According to LAK on r²SCAN geometries, an O atom (bonded to 1 In and 2 Ga; 2.92 Å from the defect) at interstitial H (charge -1; as H on metal; nearest metals Ga at 1.5 Å, In at 3.0 Å, Ga at 3.2 Å, Ga at 3.4 Å and Ga at 3.5 Å) in low-density a-InGaZnO4 model with ρ = 4.75 g·cm⁻³ (remark: such values missed their lab check; a learned potential made the glass; usually not the lowest form at this charge) has a nuclear quadrupole coupling constant C_Q of ¹⁷O of 5.98 MHz.